Calculated properties

| Formula | Space group | Functional | Valence spin splitting [meV] | Valence spin splitting coefficient α [eV Å] | Conduction spin splitting [meV] | Conduction spin splitting coefficient α [eV Å] |
|---|---|---|---|---|---|---|
| KCaBe2(BO3)2F | P-31c | r²SCAN + spin-orbit coupling | 0.00 | 0.00 | 0.00 | 0.00 |
| SrMg2Bi2 | P-3m1 | r²SCAN + spin-orbit coupling | 0.00 | 0.00 | 0.00 | 0.00 |